We ran HSE06 on Zr4O2SbS (P-6m2) (+1.5% shear strain between [0001] and [1-100]) and found that its computed band gap is 0.00 eV.

When Mo₂Au (I4/mmm, No. 139) is calculated with HSEsol, the computed band gap is 0.00 eV.

When HfCuSi (P6₃/mmc, No. 194) is calculated with optB86b-vdW, the computed band gap is 0.00 eV.

When PbHgTe₂ (C2, No. 5) is calculated with OFR2, the computed band gap is 0.00 eV.